Computed values

r2SCAN+rVV10 predicts that Eu$_4$I$_5$Br$_3$ in #6 has a net magnetic moment μ of 2.33 μB/atom.
r²SCAN gives Ba$_2$RhNbO$_6$ in #123 a net magnetic moment μ of 0.00 μB/atom.
r2SCAN+rVV10 predicts that Rb$_2$MgSnSe$_4$ in #121 has a net magnetic moment μ of 0.00 μB/atom.
r²SCAN predicts that EuMg(CO$_3$)$_2$ in #26 (remark: the magnetic order is undecided) has a net magnetic moment μ of 0.70 μB/atom.